First-principles data

Se4SnZn2 in P-42m | r2SCAN+rVV10 | dE_g/dP: 6.0 meV/GPa | computed change in band gap per unit volumetric strain: -0.28 eV | computed V(∂E_g^dir/∂V): -0.28 eV | inverse volume compressibility: 46.3 GPa
Al2Cs3F9 in P63/mmc | r2SCAN | dE_g/dP: 179 meV/GPa | computed change in band gap per unit volumetric strain: -4.59 eV | computed V(∂E_g^dir/∂V): -5.45 eV | inverse volume compressibility: 25.6 GPa
CrGaIrRu in F-43m | r2SCAN | dE_g/dP: 1.9 meV/GPa | computed change in band gap per unit volumetric strain: -0.47 eV | computed V(∂E_g^dir/∂V): -0.46 eV | relative change in magnetic moment per unit volumetric strain, (dM/M)/(dV/V): 0.97 | inverse volume compressibility: 250 GPa
AgIr2F11 in I4/mcm | r2SCAN | dE_g/dP: -13.2 meV/GPa | computed change in band gap per unit volumetric strain: 0.41 eV | computed V(∂E_g^dir/∂V): 0.38 eV | relative change in magnetic moment per unit volumetric strain, (dM/M)/(dV/V): 0.18 | inverse volume compressibility: 31.1 GPa